First-principles data

| Formula | Space group | Case | Functional | Remark | Result |
|---|---|---|---|---|---|
| As₂Br₂MgSn₃ | R3̄m, #166 | - | r2SCAN+rVV10 | - | mass density 5.40 g/cc; decomposition energy ΔE_d (compound minus competing phases) 45 meV per atom; cohesive energy E_c 3.31 eV/atom; DOS(E_F) 0.21 per eV per atom |
| BCoTa | P6̄2m, #189 | - | r²SCAN | - | formation energy -0.61 eV/atom |
| Ge₃In₅ | I4/mcm, #140 | - | r²SCAN | - | formation energy 0.18 eV/atom |
| CoSc2VN4 | P-1 | - | HSE | - | computed band gap 0.00 eV |
| CrCs₁₀FN₁₅O₅ (101̄) | P1, #1 | non-spin-polarized | r2SCAN+rVV10 | perhaps lowered by a distortion | γ_surf 0.26 J m⁻² |
| Fe₇Sc₄Si | P3̄m1, #164 | - | r²SCAN | - | bulk modulus B_0 119 GPa |
| CZr₃ | Fddd, #70 | - | r²SCAN | - | mass density 6.10 g/cc; decomposition energy ΔE_d (compound minus competing phases) 112 meV per atom; cohesive energy E_c 6.62 eV/atom; DOS(E_F) 0.52 per eV per atom |
| Te₂Th | Pnma, #62 | - | GGA-PBEsol | - | mass density 8.90 g/cc; decomposition energy ΔE_d (compound minus competing phases) 21 meV per atom; DOS(E_F) 0.06 per eV per atom |
| AlCr₂LiSi₂ | P4mm, #99 | - | r²SCAN | - | mass density 3.60 g/cc; decomposition energy ΔE_d (compound minus competing phases) 165 meV per atom; cohesive energy E_c 3.67 eV/atom; DOS(E_F) 0.44 per eV per atom |
| CrHf₃V₈ | P3m1, #156 | - | r²SCAN | the magnetic order is undecided | magnetization M 0.00 μB/atom |
| Co₃V₅Y | Pmmm, #47 | - | r²SCAN | - | V/N 14.2 Å³ per atom |
| NaTiVO5 | P21/c | no spin | r²SCAN | - | mass density 3.23 g/cc; cohesive energy E_c 5.88 eV/atom |